Formula & Space group & Case & Method & Specific surface energy [J/m^2] \\
\hline
rubidium molybdenum oxide (Rb2Mo3O10) & C2/c, #15 & (110) surface & DFT-r2SCAN & 0.17 \\